DFT results

- orthorhombic BaCaAuAg (space group Amm2): DFT (PBEsol) volume per atom 29.2 Å^3/atom
- Hf3SnH (space group Pm-3m): optB88-vdW volume per atom 17.6 Å^3/atom